Computed values

Q: What does PBEsol give for Rh3Ti2Zn3 (Fmmm, orthorhombic)?
A: The mean interatomic distance between zinc and its 12 nearest neighbouring atoms is 2.725 angstrom.

Q: What does PBEsol give for TlZn3 (Immm, orthorhombic)?
A: The mean interatomic distance between zinc and its 12 nearest neighbouring atoms is 3.001 angstrom.

Task: estimate the r²SCAN result for hcp Zn.
Answer: mean interatomic distance between zinc and its 12 nearest neighbouring atoms 2.735 angstrom

Q: What does r²SCAN give for InMg6Zn5 (Imm2, orthorhombic)?
A: The mean interatomic distance between zinc and its 12 nearest neighbouring atoms is 3.038 angstrom.